Formula & Symmetry & Case & Theory & Remark & Result \\
\hline
monoclinic zirconium(IV) oxide & - & Mo substitutional on Zr (MoZr), charge 0, spin 1, about C1 symmetry, nucleus: O with 1 Mo at 2.02 Å and 2 Zr at 2.07 to 2.17 Å, 2.02 Å from the atom with the most spin & DD-PBE0 on HSE06 geometries & - & isotropic ¹⁷O hyperfine constant A_iso -1.41 MHz; A_dip(¹⁷O) (A∥ = A_iso + 2A_dip) -2.47 MHz; CQ(¹⁷O) -2.25 MHz; net unpaired spin inside the atomic Voronoi polyhedron 0.050 electrons \\
monoclinic hafnium(IV) oxide & P21/c & Ca-Ta pair (CaHf–TaHf), charge -2, spin 1/2, about C1 symmetry, nucleus: O with 3 Hf at 2.09 to 2.29 Å and 1 Ta at 2.26 Å, 2.26 Å from the atom with the most spin & HSE06 & - & isotropic ¹⁷O hyperfine constant A_iso 0.02 MHz; A_dip(¹⁷O) (A∥ = A_iso + 2A_dip) -3.84 MHz; CQ(¹⁷O) -1.06 MHz; EFG asymmetry (Vxx − Vyy)/Vzz 0.89; net unpaired spin inside the atomic Voronoi polyhedron 0.040 electrons; p contribution to the site's PAW-sphere spin magnetisation 0.007 electrons \\
corundum (aluminum(III) oxide) & - & F-F pair (FO–FO), charge -1, spin 1/2, about C1 symmetry, nucleus: O with 4 Al at 1.84 to 2.07 Å, 2.98 Å from the atom with the most spin & DD-PBE0 on HSE06 geometries & this charge is never the stable one & isotropic ¹⁷O hyperfine constant A_iso -71.4 MHz; A_dip(¹⁷O) (A∥ = A_iso + 2A_dip) -8.74 MHz; CQ(¹⁷O) 3.16 MHz; net unpaired spin inside the atomic Voronoi polyhedron 0.070 electrons \\
α-quartz GeO2 & P3121 & Hf on Ge's site next to P on Ge's site, charge 0, spin 1/2, about C1 symmetry, nucleus: O with 2 Ge at 1.73 to 1.79 Å, 1.79 Å from the atom with the most spin, the lower in isotropic coupling's size of 2 such & DD-PBE0 on HSE06 geometries & this charge is never the stable one & isotropic ¹⁷O hyperfine constant A_iso -49.9 MHz; A_dip(¹⁷O) (A∥ = A_iso + 2A_dip) -20.3 MHz; CQ(¹⁷O) -6.70 MHz; net unpaired spin inside the atomic Voronoi polyhedron 0.114 electrons \\
hafnon (hafnium(IV) silicate) & - & Si vacancy (VSi), charge +2, spin 2, about Cs symmetry, nucleus: O with 1 Si at 1.65 Å and 2 Hf at 2.15 to 2.25 Å, 2.59 Å from the atom with the most spin & HSE06 & a lower, rearranged state exists; the state is in doubt & isotropic ¹⁷O hyperfine constant A_iso -7.08 MHz; A_dip(¹⁷O) (A∥ = A_iso + 2A_dip) 4.64 MHz; CQ(¹⁷O) -2.67 MHz; EFG asymmetry (Vxx − Vyy)/Vzz 0.83; net unpaired spin inside the atomic Voronoi polyhedron 0.205 electrons; s-orbital spin population in the atom's PAW sphere 0.005 electrons \\
quartz (silicon(IV) oxide) & P3221 & Ga-Sn pair (GaSi–SnSi), charge 0, spin 1/2, about C1 symmetry, nucleus: O with 1 Si at 1.60 Å and 1 Ga at 1.78 Å, 2.68 Å from the atom with the most spin & r²SCAN on HSE06 geometries & in a test radical the isotropic part was over 25% off the all-electron value & isotropic ¹⁷O hyperfine constant A_iso -17.5 MHz; A_dip(¹⁷O) (A∥ = A_iso + 2A_dip) -20.0 MHz \\
bixbyite diindium trioxide & - & Hf-vacancy pair (HfIn–VIn), charge -1, spin 1/2, on the In site with 6 O at a mean 2.18 Å and the In site with 6 O at a mean 2.19 Å, about C1 symmetry, nucleus: O with 4 In at 2.14 to 2.27 Å, 2.67 Å from the atom with the most spin & r²SCAN on HSE06 geometries & this charge is never the stable one; in a test radical the isotropic part was over 25% off the all-electron value & isotropic ¹⁷O hyperfine constant A_iso -5.42 MHz; A_dip(¹⁷O) (A∥ = A_iso + 2A_dip) -9.63 MHz \\
ordered Hf0.5Zr0.5O2 & Pc & Ga-Y pair (GaHf–YHf), polar orthorhombic phase, Hf and Zr in alternate (001) planes, charge -1, spin 1/2, about C1 symmetry, nucleus: O with 2 Hf at 2.05 to 2.14 Å and 1 Zr at 2.16 Å, 4.98 Å from the atom with the most spin & r²SCAN on HSE06 geometries & a lower, rearranged state exists; in a test radical the isotropic part was over 25% off the all-electron value & isotropic ¹⁷O hyperfine constant A_iso -5.68 MHz; A_dip(¹⁷O) (A∥ = A_iso + 2A_dip) -5.28 MHz \\